Simulation summary

Rb2CuVCl6 in P-3m1, No. 164; r²SCAN+U+rVV10 shifted to the HSE06 gap; refractive index at long wavelengths 1.90; electronic permittivity 3.61; refractive index at 589 nm 1.67; birefringence at long wavelengths 0.128; birefringence at 589 nm 0.649; onset of direct absorption at 1 per μm 1.71 eV
CsRbCa2Bi2 in P4mm, No. 99; r²SCAN shifted to the HSE06 gap + spin-orbit coupling; refractive index at long wavelengths 2.65; electronic permittivity 7.05; refractive index at 589 nm 3.41; birefringence at long wavelengths 0.025; birefringence at 589 nm 0.076; onset of direct absorption at 1 per μm 1.41 eV
Cs6HF5 in C2/m, No. 12; r²SCAN+rVV10 shifted to the HSE06 gap; refractive index at long wavelengths 1.57; electronic permittivity 2.47; refractive index at 589 nm 1.59; birefringence at long wavelengths 0.000; birefringence at 589 nm 0.000; Abbe number 50
K2UTiSe4 in P2/m, No. 10; r²SCAN+rVV10 shifted to the HSE06 gap; refractive index at long wavelengths 2.85; electronic permittivity 8.11; refractive index at 589 nm 1.60; birefringence at long wavelengths 0.891; birefringence at 589 nm 1.458; onset of direct absorption at 1 per μm 1.19 eV
Na6CuF12 in R-3, No. 148; r²SCAN shifted to the HSE06 gap; refractive index at long wavelengths 1.50; electronic permittivity 2.25; refractive index at 589 nm 1.55; birefringence at long wavelengths 0.017; birefringence at 589 nm 0.017; Abbe number 14
CsScF4 in Cmcm, No. 63; r²SCAN shifted to the HSE06 gap; refractive index at long wavelengths 1.46; electronic permittivity 2.13; refractive index at 589 nm 1.47; birefringence at long wavelengths 0.029; birefringence at 589 nm 0.030; Abbe number 82
Rb2AgCuF8 in Immm, No. 71; r²SCAN shifted to the HSE06 gap; refractive index at long wavelengths 1.64; electronic permittivity 2.68; refractive index at 589 nm 1.67; birefringence at long wavelengths 0.325; birefringence at 589 nm 0.369; Abbe number 24
CsRbGeSe2S in C2/m; r²SCAN+rVV10 shifted to the HSE06 gap; refractive index at long wavelengths 2.06; electronic permittivity 4.25; refractive index at 589 nm 2.16; birefringence at long wavelengths 0.128; birefringence at 589 nm 0.148; onset of direct absorption at 1 per μm 2.98 eV
NH4RbSO4 in Pnma; r²SCAN shifted to the HSE06 gap; refractive index at long wavelengths 1.54; electronic permittivity 2.37; refractive index at 589 nm 1.55; birefringence at long wavelengths 0.016; birefringence at 589 nm 0.017; Abbe number 84
C12H18N8O2 in P-1; r²SCAN+rVV10 shifted to the HSE06 gap; refractive index at long wavelengths 1.70; electronic permittivity 2.89; refractive index at 589 nm 1.73; birefringence at long wavelengths 0.352; birefringence at 589 nm 0.382; Abbe number 32
Ba2SrRhO6 in C2/m; r²SCAN shifted to the HSE06 gap; refractive index at long wavelengths 2.57; electronic permittivity 6.61; refractive index at 589 nm 3.07; birefringence at long wavelengths 0.033; birefringence at 589 nm 0.239; onset of direct absorption at 1 per μm 1.74 eV
K2SrNpTe4 in P2/m; r²SCAN+rVV10 shifted to the HSE06 gap; refractive index at long wavelengths 2.49; electronic permittivity 6.18; refractive index at 589 nm 2.63; birefringence at long wavelengths 0.281; birefringence at 589 nm 0.317; onset of direct absorption at 1 per μm 1.43 eV
BaYAgTeSe2 in Cmcm, No. 63; r²SCAN+rVV10 shifted to the HSE06 gap; refractive index at long wavelengths 2.62; electronic permittivity 6.84; refractive index at 589 nm 2.86; birefringence at long wavelengths 0.056; birefringence at 589 nm 0.075; onset of direct absorption at 1 per μm 2.43 eV
Ac3O4I in P4/mmm, No. 123; r²SCAN shifted to the HSE06 gap; refractive index at long wavelengths 2.02; electronic permittivity 4.08; refractive index at 589 nm 2.07; birefringence at long wavelengths 0.056; birefringence at 589 nm 0.065; Abbe number 30
FePtGaO6 in P-31c; r²SCAN+U shifted to the HSE06 gap; refractive index at long wavelengths 5.58; electronic permittivity 31.1; refractive index at 589 nm 0.91; birefringence at long wavelengths 1.112; birefringence at 589 nm 0.060; onset of direct absorption at 1 per μm 0.61 eV
magnesium scandium selenide in I-42d, No. 122; r²SCAN shifted to the HSE06 gap; refractive index at long wavelengths 2.72; electronic permittivity 7.42; refractive index at 589 nm 3.13; birefringence at long wavelengths 0.066; birefringence at 589 nm 0.184; onset of direct absorption at 1 per μm 2.17 eV